At the DFT-r2SCAN level, the substitutional W-S pair (both on Cu sites) in Cu (space group Fm-3m) (108-site supercell, 5.02 Å apart, on lattice sites 5.05 Å apart, sharing 1 host neighbour) shows a relaxation volume difference ΔΩ_rel (pair minus sum of isolated defects) of -0.1 Å³, a maximum displacement d_max of the host atoms of 0.05 Å, a net Bader charge of tungsten of 0.56 e, a shortest tungsten-copper distance of 2.55 Å, an offset Δr(W) from the lattice site of 0.00 Å and a net Bader charge of sulfur of -0.76 e.
At the DFT-r2SCAN level, the Cu-Cu pair (Cu on Al's site) in Al (space group Fm-3m) (108-site supercell, 2.89 Å apart, on lattice sites 2.82 Å apart, sharing 4 host neighbours) shows a relaxation volume difference ΔΩ_rel (pair minus sum of isolated defects) of 0.4 Å³, a maximum displacement d_max of the host atoms of 0.10 Å, a net Bader charge of copper of -0.83 e, a shortest copper-aluminum distance of 2.75 Å and an offset Δr(Cu) from the lattice site of 0.04 Å.
According to DFT-r2SCAN, the N-O pair (interstitial N and interstitial O) in CuAl2 (space group I4/mcm) (θ phase structure, 96-site supercell, 4.42 Å apart, sharing no host neighbours, N beside 4 Al, O beside 4 Al) has a relaxation volume difference ΔΩ_rel (pair minus sum of isolated defects) of 0.1 Å³, a maximum displacement d_max of the host atoms of 0.30 Å, a net Bader charge of nitrogen of -2.41 e, a shortest nitrogen-aluminum distance of 1.88 Å, a net Bader charge of oxygen of -1.83 e and a shortest oxygen-aluminum distance of 1.90 Å.